DFT results

Formula, Symmetry, Theory, Result
Ag2NiFeF7, Imma, r²SCAN+U, "a-axis hole effective mass 7.7 m0; m*h,b 8.6 m0; hole effective mass along [001] 10 m0"
CaMoN3, "C2/m, monoclinic", r²SCAN, "valence-band hole effective mass at an angle of 3° to a 1.2 m0; m*h,b 3.6 m0; hole effective mass at 3° from the normal to the ab plane 24 m0"
K3VO2S2, P21/c, r²SCAN, "m*h,b 8.7 m0; hole eff. mass (15° from bc-plane normal) 13 m0; m* of holes at 15° from the c-axis 18 m0"
BaSc2Se4, Cmcm, r²SCAN+rVV10, "hole effective mass along [001] 0.61 m0; a-axis hole effective mass 0.84 m0; m*h,b 1.0 m0"
PaOSCl, "R3m, rhombohedral", r²SCAN+rVV10, hole effective mass in the ab plane 3.7 m0; hole effective mass along [001] 2.4 m0
SmAlO3, Pnma, r²SCAN, "a-axis hole effective mass 1.9 m0; hole effective mass along [001] 2.3 m0; m*h,b 2.4 m0"
ZnAuO2, "P-1, triclinic", r²SCAN, hole mass along an axis tilted 7° from [110] 0.35 m0; hole eff. mass (28° from bc-plane normal) 1.3 m0; hole mass along an axis tilted 12° from [011] 2.5 m0
Ta2Ir2AlSb, "I-42d, tetragonal", r²SCAN, hole effective mass in the ab plane 0.52 m0; hole effective mass along [001] 1.6 m0